Compound  Space group  System  Theory  Remark  Result
ordered In0.8Al0.2As  I-4  -  BEEF-vdW  doubtful: it includes the strain energy of another functional's geometry  formation energy -0.3 eV atom⁻¹
La4HfAs5  I4  Zn_As center (next to 2 Hf and 4 La), 1 in 15  PBEsol  -  energy of substitution 2.7 eV
CdZn3O4  R-3m  neutral Zn-on-Cd antisite, 32-atom cell, from the pure elements  BLYP  doubtful: it includes the strain energy of another functional's geometry  formation enthalpy -1.1 eV
Pd4Cu5 (010) surface  Immm  8.0 Å film  LDA  doubtful: it includes the strain energy of another functional's geometry  specific surface energy 2.3 J m-2
NbRh2Al3 (110) surface  P4/mmm  8.3 Å film  HSE06  -  work function Φ 4.4 eV
Cs2ZrO3  Cmcm  Ta substituting for Zr, 1 in 6  r2SCAN  -  lattice parameter along the a axis 11.34 Å; b 7.779 Å; unit-cell parameter c 5.893 Å; ⟨d_NN⟩ (dopant site, 5-fold coordination) 1.959 Å; volume change per atom -0.473 %
PtSn2Nb2S10  Cm  -  PET-MAD-S 1.6+D3(BJ) (machine-learned potential)  -  formation energy -0.8 eV atom⁻¹
Na2SnF6  P4_2/mnm  F_i (q = 0) center, 36-atom cell, from the pure elements  HSE06  doubtful: it includes the strain energy of another functional's geometry  formation enthalpy 1.0 eV